DFT results

| crystal | space group | system | functional | remark | result |
|---|---|---|---|---|---|
| wurtzite ZnO | P63mc | Cu on Zn's site next to Li on Zn's site, in its lowest form at each charge | r²SCAN | not checked against measurements | relaxation volume (charge -1, Fermi level at the valence band top) -4.6 Å³; relaxation volume (charge -1, Fermi level at the conduction band bottom) -6.2 Å³; slope of the formation energy with tensile biaxial strain in the (001) plane (charge -1, Fermi level at the valence band top) 57 meV/%; slope of the formation energy with tensile strain under uniaxial stress along [100] (charge -1, Fermi level at the valence band top, minimum over orientations) 5 meV/%; slope of the formation energy with tensile strain under uniaxial stress along [100] (charge -1, Fermi level at the valence band top, maximum over orientations) 20 meV/% |
| gas-phase DEA reaction ZrClBr + e⁻ → ZrCl⁻ + Br | - | - | CCSD(T)//ωB97X-D3(BJ) | not checked against measurements | thermochemical threshold energy at 0 K 3.49 eV |
| gas-phase reaction Ru(EtCp)Et(CO)2 + H2 → Ru(EtCp)H(CO)2 + C2H6 | - | - | transition-state theory on ωB97M-V//PBE0-D3(BJ) | not checked against measurements; oxidative addition wasn't searched | log10 of the rate per molecule in s⁻¹ under 100 Pa of the co-reactant (200 °C) -17.9; log10 of the rate per molecule in s⁻¹ under 100 Pa of the co-reactant (300 °C) -14.0; log10 of the rate per molecule in s⁻¹ under 100 Pa of the co-reactant (400 °C) -11.3 |
| bare C54-TiSi2(001) | - | surface Si atom (bonded to 2 Si and 4 Ti, and to In of the adsorbate; level with the adsorbate-free surface's top heavy atom; one of 2 alike) beside reacted InMe3 (split into C2H6In (on Si and Ti) and CH3 (on Si)), coverage 0.64 per nm² | r²SCAN+rVV10 | the thin slab distorts; the surface is metastable, as it has a lower form; other products may be lower | shortest bond length Si-Si 2.53 Å; longest bond length Si-Si 2.54 Å; shortest bond length Si-Ti 2.54 Å; longest bond length Si-Ti 2.95 Å; bond length Si-In (to the adsorbate) 2.63 Å |
| a single Mo adatom on Zn(0001) | - | - | r²SCAN+rVV10 | this method missed its lab check on metal adatoms; functionals disagree on its spin | adsorption energy from the free atom (negative if bound) -1.998 eV |
| reaction RuCp2* → Ru(Cp)* + (Cp)* on Ru(10-15) precovered with 1.8 (Cp) per nm² | - | lateral cell area: 1.69 nm² | harmonic transition-state theory on r²SCAN+rVV10//rev-vdW-DF2 | the same calculation in rev-vdW-DF2 missed its lab check on clean surfaces' barriers; the barrier may be too high, as the path starts above the reactants' lowest state; may be too fast, as any rise to the separated fragments isn't counted | log10 of the forward rate constant in s⁻¹ (200 °C) 6.1; log10 of the forward rate constant in s⁻¹ (300 °C) 7.3; log10 of the forward rate constant in s⁻¹ (400 °C) 8.1; log10 of the reaction probability per collision from the gas (300 °C, if the layer doesn't block it) 0.0 |
| [Sn(OH)4(H2O)2](aq) + HSO4⁻(aq) + H⁺(aq) ⇌ [Sn(SO4)(OH)2(H2O)3](aq) + H2O | - | ligand, in any protonation state: sulfate | ωB97M-V/SMD//B3LYP-D4 with no outer waters and a literature proton hydration energy | not checked against measurements, and ωB97M-V/SMD's mean absolute error on binding constants is 8.1 log units | log10 of the equilibrium constant at 25 °C 2.6; standard Gibbs energy of reaction at 25 °C -14.7 kJ/mol |
| interstitial O in amorphous In-Ga-Zn oxide (In:Ga:Zn = 1:3:2) | - | at a site where it rests at charge 0 as a peroxide ion, with O bonded to Ga at 1.87 Å, Zn at 2.13 Å, In at 2.46 Å, and O bonded to In at 2.18 Å, In at 2.26 Å, Fermi level at the conduction band minimum, against ½O2 | r²SCAN | a learned potential made the glass; not checked against measurements, and a related check on crystals missed; one site in one model | formation energy (charge 0) 0.61 eV; formation energy (charge -2) -1.31 eV |
| gaseous IrCl2Br⁺ | - | quartet, cation of: bromodichloroiridium | ωB97M-V//ωB97X-D3(BJ) | a ground state's spin is unsure | electronic energy of the doublet relative to the quartet 0.01 eV |
| SiO2 (amorphous, Si-CH3 coverage 4.1 nm⁻²) | - | etch step (*O)3Si(CH3) + HCl(g) → (*O)2SiCl(CH3) + *OH (HCl breaking the Si-O back bond), Si site with initial Si-O bond lengths of 1.62, 1.64 and 1.67 Å and Si-C of 1.85 Å, cleavage of the 1.62 Å bond, 1.45 nm² surface cell | r²SCAN+rVV10 | one patch of a glass that a learned potential made; one site of one small amorphous model; the saddle covers only part of the step; charges from the smooth valence density | total Bader charge of the atoms that came from the gas (at the transition state) -0.10 e |
| first transition state in the aqueous cleavage of the Si-Si bond of SiH3-SiH3 (a cluster model of silicon) by HO2⁻ (keeping its O-O bond) | - | 3 further explicit waters, etchant at 1 mol/L, associative path; at this point: Si-O forms | ωB97M-V/SMD//B3LYP-D4 | - | Si-Si Wiberg bond order (bond to the leaving group) 0.99; intrinsic atomic orbital charge on the central Si 0.46 e; intrinsic atomic orbital charge on the leaving Si 0.36 e; Si-O Wiberg bond order (forming bond) 0.21 |
| GaN (gallium(III) nitride) | - | Se incorporated on the N sublattice, charge state +1, free-carrier scattering neglected, directionally averaged | r²SCAN + T-matrix and Boltzmann transport | this method missed its lab check on dopants that give free carriers; the defect's scattering is probably a little low | threshold defect concentration (lowering the lattice thermal conductivity at 300 K by 10%) 6.6e+18 cm⁻³; threshold defect concentration (lowering the lattice thermal conductivity at 300 K by 50%) 1.1e+20 cm⁻³ |